According to r²SCAN+rVV10, OH-terminated a-InGaZnO₄ (rearranged) after substitution of Br for 6.9 OH per nm² (1.16 nm² cell) (remark: a rebuilt layer, which a real surface needn't reach; from a provisional projection; one patch of a glass that a learned potential made) has a mean ICOHP of the intact back bonds to O before the modification (surface Zn bonded to 1 Br of the added atoms) of -1.57 eV and a mean ICOHP of the intact back bonds to O after the modification (surface Zn bonded to 1 Br of the added atoms) of -1.84 eV.

According to r²SCAN+rVV10, hydroxylated bixbyite In2O3(111), with 3.4 bridging OH per nm², after replacing 3.4 OH per nm² by Cl (1.78 nm² cell) (remark: from a provisional projection) has a mean ICOHP of the intact back bonds to O before the modification (surface In bonded to 1 Cl of the added atoms) of -3.45 eV and a mean ICOHP of the intact back bonds to O after the modification (surface In bonded to 1 Cl of the added atoms) of -3.51 eV.

At the r²SCAN+rVV10 level, the initially bare monoclinic HfO₂ (-111) surface at a HCl coverage of 0.8 nm⁻² (1.31 nm² cell) (remark: from a provisional projection) shows a mean ICOHP of the intact back bonds to O before the modification (surface Hf bonded to 1 Cl of the added atoms) of -4.89 eV and a mean ICOHP of the intact back bonds to O after the modification (surface Hf bonded to 1 Cl of the added atoms) of -4.28 eV.

According to r²SCAN+rVV10, initially bare wurtzite ZnO(10-10) with 3.0 O per 100 Å² each replaced by 2 Cl (1.34 nm² cell) (remark: a rebuilt layer, which a real surface needn't reach; from a provisional projection) has a mean ICOHP of the intact back bonds to O before the modification (surface Zn bonded to 1 Cl of the added atoms) of -2.18 eV and a mean ICOHP of the intact back bonds to O after the modification (surface Zn bonded to 1 Cl of the added atoms) of -2.10 eV.

At the r²SCAN+rVV10 level, α-cristobalite SiO₂(101) with 4.9 preadsorbed F and 3.7 subsequently adsorbed HF per square nanometer (1.63 nm² cell) (remark: a rebuilt layer, which a real surface needn't reach; from a provisional projection) shows a mean ICOHP of the intact back bonds to O before the modification (surface Si bonded to 1 F of the added atoms) of -9.08 eV and a mean ICOHP of the intact back bonds to O after the modification (surface Si bonded to 1 F of the added atoms) of -9.24 eV.

At the r²SCAN+rVV10 level, initially clean MgO(100) with 11.4 nm⁻² of O replaced, each by 2 F (1.41 nm² cell) (remark: a rebuilt layer, which a real surface needn't reach; from a provisional projection; the slab may be too thin) shows a mean ICOHP of the intact back bonds to O before the modification (surface Mg bonded to 2 F of the added atoms) of -1.42 eV and a mean ICOHP of the intact back bonds to O after the modification (surface Mg bonded to 2 F of the added atoms) of -1.49 eV.

According to r²SCAN+rVV10, rearranged, initially bare β-Ga₂O₃(010) with 5.1 O/nm² each replaced by 2 Br (1.37 nm² cell) (remark: a rebuilt layer, which a real surface needn't reach; from a provisional projection) has a mean ICOHP of the intact back bonds to O before the modification (surface Ga bonded to 1 Br of the added atoms) of -4.91 eV and a mean ICOHP of the intact back bonds to O after the modification (surface Ga bonded to 1 Br of the added atoms) of -5.02 eV.

According to r²SCAN+rVV10, hydroxylated anatase TiO₂(001), with 4.7 terminal OH per nm², after replacing 3.1 OH per nm² by F (1.28 nm² cell) (remark: a rebuilt layer, which a real surface needn't reach; from a provisional projection) has a mean ICOHP of the intact back bonds to O before the modification (surface Ti bonded to 1 F of the added atoms) of -4.25 eV and a mean ICOHP of the intact back bonds to O after the modification (surface Ti bonded to 1 F of the added atoms) of -4.30 eV.

According to r²SCAN+rVV10, hydroxylated rutile SnO2(110), with 4.7 terminal OH and 4.7 bridging OH per nm², after adsorbing 6.2 HF per nm² (1.29 nm² cell) (remark: from a provisional projection; sensitive to the slab's thickness) has a mean ICOHP of the intact back bonds to O before the modification (surface Sn bonded to 1 F of the added atoms) of -4.54 eV and a mean ICOHP of the intact back bonds to O after the modification (surface Sn bonded to 1 F of the added atoms) of -4.64 eV.

According to r²SCAN+rVV10, hydroxylated h-La₂O₃(0001) (rearranged, surface OH) after OH → Br substitution at 7.5 nm⁻² (1.20 nm² cell) (remark: a rebuilt layer, which a real surface needn't reach; from a provisional projection) has a mean ICOHP of the intact back bonds to O before the modification (lifted surface La bonded to 3 Br of the added atoms) of -2.95 eV and a mean ICOHP of the intact back bonds to O after the modification (lifted surface La bonded to 3 Br of the added atoms) of -4.02 eV.

According to r²SCAN+rVV10, hydroxylated bixbyite Y2O3(111), with 3.1 bridging OH per nm², after adsorbing 1.0 HF per nm² (1.94 nm² cell) (remark: from a provisional projection) has a mean ICOHP of the intact back bonds to O before the modification (surface Y bonded to 1 F of the added atoms) of -3.48 eV and a mean ICOHP of the intact back bonds to O after the modification (surface Y bonded to 1 F of the added atoms) of -3.20 eV.

According to r²SCAN+rVV10, initially bare monoclinic ZrO2(-111), after replacing 0.8 O per nm² by 2 Br each (1.33 nm² cell) (remark: from a provisional projection) has a mean ICOHP of the intact back bonds to O before the modification (surface Zr bonded to 1 Br of the added atoms) of -3.97 eV and a mean ICOHP of the intact back bonds to O after the modification (surface Zr bonded to 1 Br of the added atoms) of -4.07 eV.

According to r²SCAN+rVV10, the initially clean α-MoO₃(010) surface with 7.0 O atoms per nm² each replaced by 2 F (1.29 nm² cell) (remark: a rebuilt layer, which a real surface needn't reach; from a provisional projection; the slab may be too thin) has a mean ICOHP of the intact back bonds to O before the modification (surface Mo bonded to 2 F of the added atoms) of -5.96 eV and a mean ICOHP of the intact back bonds to O after the modification (surface Mo bonded to 2 F of the added atoms) of -6.10 eV.

At the r²SCAN+rVV10 level, initially bare a-Al₂O₃ with 2.7 HCl adsorbed per nm² (1.11 nm² cell) (remark: a rebuilt layer, which a real surface needn't reach; from a provisional projection; one patch of a glass that a learned potential made) shows a mean ICOHP of the intact back bonds to O before the modification (surface Al bonded to 1 Cl of the added atoms) of -6.56 eV and a mean ICOHP of the intact back bonds to O after the modification (surface Al bonded to 1 Cl of the added atoms) of -5.25 eV.